Computed values

crystal, case, theory, remark, "common logarithm of the net per-site reaction rate in s⁻¹ at 150 °C, competition from other reactions ignored", "common logarithm of the net per-site reaction rate in s⁻¹ at 250 °C, competition from other reactions ignored", "common logarithm of the net per-site reaction rate in s⁻¹ at 350 °C, competition from other reactions ignored"
a-SiO2 slab with 4.1 surface OH per nm², "reaction O-[C3H9Si]* + AlMe2(OiPr) → O-AlMe(OiPr)* + [C3H9Si]Me (AlMe2(OiPr) = isopropoxodimethylaluminium) at a full inhibitor layer of (dimethylamino)trimethylsilane (bound by SiMe3(NMe2) + H* → SiC3H9* + C2H7N; 2.8 per nm²), cell footprint 1.45 nm², gas pressure set to 10 Pa", transition-state theory on ωB97M-V//r²SCAN+rVV10, not checked against measurements; one patch of a glass that a learned potential made; the slab has a lower form; with estimated vibrations, -15.4, -13.3, -11.9